First-principles data

formula & space group & experiment & functional & remark & result \\
\hline
Al2AgLiSe4 & #82 & - & PBEsol & - & relative permittivity εr (electronic contribution, averaged over directions) 6.114; n∞ (orientational average) 2.473; birefringence n∥ − n⊥ relative to the optic axis -0.015 \\
BaCaY4O8 & F-43m & - & AK13 & - & relative permittivity εr (electronic contribution, averaged over directions) 3.373; n∞ (orientational average) 1.837; birefringence n∥ − n⊥ relative to the optic axis 0.000 \\
AuAgRb2Cs2P2 & #5 & - & EV93 & - & relative permittivity εr (electronic contribution, averaged over directions) 5.909; n∞ (orientational average) 2.431 \\
cassiterite (SnO2) & - & electronic permittivity 4.1 (approximate value), refractive index 2.1 & PBEsol & doubtful & relative permittivity εr (electronic contribution, averaged over directions) 4.630; n∞ (orientational average) 2.152 \\
ScGeTaO6 & #102 & - & GAM & - & relative permittivity εr (electronic contribution, averaged over directions) 4.896; n∞ (orientational average) 2.213; birefringence n∥ − n⊥ relative to the optic axis 0.122 \\
Zr3HfPb2Ba2O12 & #115 & - & PBEsol & - & relative permittivity εr (electronic contribution, averaged over directions) 5.909; n∞ (orientational average) 2.431; birefringence n∥ − n⊥ relative to the optic axis 0.000 \\
GaCuBeSe3 & #8 & - & PBEsol & doubtful & relative permittivity εr (electronic contribution, averaged over directions) 9.338; n∞ (orientational average) 3.056 \\
K4ICl3 & #221 & - & LDA & - & relative permittivity εr (electronic contribution, averaged over directions) 2.646; n∞ (orientational average) 1.627; birefringence n∥ − n⊥ relative to the optic axis 0.000 \\
AgLi2I3 & #36 & - & PBEsol & - & relative permittivity εr (electronic contribution, averaged over directions) 3.859; n∞ (orientational average) 1.964 \\
Cd2Mg2Cs4SbAs3 & #42 & - & PBEsol & doubtful & relative permittivity εr (electronic contribution, averaged over directions) 9.335; n∞ (orientational average) 3.055 \\
La2CoAlO6 & R-3 & - & EV93 & doubtful & relative permittivity εr (electronic contribution, averaged over directions) 6.058; n∞ (orientational average) 2.461 \\
GaNaSe2 & #122 & - & SOGGA & - & relative permittivity εr (electronic contribution, averaged over directions) 5.716; n∞ (orientational average) 2.391 \\